Computed values

crystal	symmetry	system	theory	remark	result
Nb5Fe	Cmmm	-	HSE06	-	lowest q = 0 optical phonon frequency ν_opt (minus sign if imaginary) 155.2 cm-1
rhombohedral Pt₄Cu₃	R3, #146	-	PBEsol+SOC	-	DOS within ~0.2 eV of EF 0.771 states/eV per atom
tetragonal LiRu₂B₂	P4/mbm, #127	-	r2SCAN+SOC	-	DOS within ~0.2 eV of EF 0.396 states/eV per atom
HfSn2GeO8	Pmmm	-	PBEsol	-	V/N 11.6 A^3/atom
rhombohedral Li₄BaP₂	R3̄m, #166	-	PET-OMAD-S (machine-learned potential)	-	C44 25.02 GPa; Poisson's ratio from the Hill-averaged bulk and shear moduli 0.194; isotropic aggregate VP 5.265 km/s; speed of sound (shear waves, polycrystal) 3.245 km/s; elastic-constant Debye temperature TD 401.9 K
hexagonal-diamond Ge	P63/mmc	-1.2% biaxial strain in the (11-20) plane	rSCAN	-	calculated band-gap energy 0.00 eV
beta-Sn	I41/amd	-2.4% uniaxial strain along [100]	HSE12s	-	lowest q = 0 optical phonon frequency ν_opt (minus sign if imaginary) 49.87 cm-1
cubic ScCu₄Ga	F4̄3m, #216	-	HSE06	-	V/N 14.0 A^3/atom
Y3Sc2In2N7	R-3m	-	r2SCAN+D3(BJ)-ATM	-	mh* (harmonic average over directions) 0.436 m_e
monoclinic ScYSe₃	P2₁/m, #11	-	TASK	-	mh* (harmonic average over directions) 0.698 m_e
SrSbBiO6	P312	+3% uniaxial strain along [11-20], other dimensions held	r2SCAN	-	lowest q = 0 optical phonon frequency ν_opt (minus sign if imaginary) 107.8 cm-1; ⟨ε∞⟩ 3.738; static refractive index n(0) averaged over directions 1.933
monoclinic InAlS₂	C2, #5	-	PBEsol	doubtful	effective mass of electrons 0.38 m_e